Simulation summary

optB88-vdW//rev-vdW-DF2 gives the reaction Pt(cod)* → Pt(cyclo[CH2CH2CHCHCH2CHCHCH])* + H* on Si-terminated PtSi(011) (axes b < a < c) (cod: 1,5-cyclooctadiene) (remark: the same calculation in rev-vdW-DF2 missed its lab check) an activation energy from the adsorbed reactant of 1.12 eV.

optB88-vdW//rev-vdW-DF2 gives the reaction SiI4* → SiI3* + I* on Si-terminated C54-TiSi2(111) (remark: the same calculation in rev-vdW-DF2 missed its lab check; the saddle is mainly another motion than the bond's breaking) an activation energy from the adsorbed reactant of 0.09 eV and an E$_{TS}$ − E(gas-phase reactant) of -0.79 eV.

optB88-vdW//rev-vdW-DF2 predicts that O atom transfer from adsorbed cyclo[C(CH$_{2}$CH$_{3}$)(O)CHCHCHCH] to the Ir(211) surface to leave adsorbed EtCp (remark: the same calculation in rev-vdW-DF2 missed its lab check) has an activation energy from the adsorbed reactant of 1.08 eV.

optB88-vdW//rev-vdW-DF2 gives H loss from cyclo[C(CHCH)CCCHCH]* to the surface, giving cyclo[C(CHC)CCCHCH]* + H*, on Ru(10$\bar{1}$5) (remark: the same calculation in rev-vdW-DF2 missed its lab check) an activation energy from the adsorbed reactant of 0.57 eV.

RPBE//rev-vdW-DF2 predicts that the reaction Ti(CH3CH(CH3)OH)N* → TiN* + CH3CH(CH3)OH* on N/Ti-terminated TiN(100) has an activation energy from the adsorbed reactant of 0.62 eV.

optB88-vdW//rev-vdW-DF2 gives the reaction NH2NH* → NH2N* + H* on Mo(111) (remark: the same calculation in rev-vdW-DF2 missed its lab check) an activation energy from the adsorbed reactant of 1.17 eV.

RPBE//rev-vdW-DF2 gives the reaction HiPr-amd* → iPr-amd* + H* on Ni/Si-terminated NiSi(111) (HiPr-amd: N,N'-diisopropylacetamidine, iPr-amd: N,N'-diisopropylacetamidinate) an activation energy from the adsorbed reactant of 0.71 eV and an E$_{TS}$ − E(gas-phase reactant) of 0.46 eV.

r2SCAN+rVV10//rev-vdW-DF2 predicts that the reaction CH2C* → CHC* + H* on Si-terminated TaSi2(10-12) (remark: the same calculation in rev-vdW-DF2 missed its lab check; the surface itself rearranges) has an activation energy from the adsorbed reactant of 1.16 eV.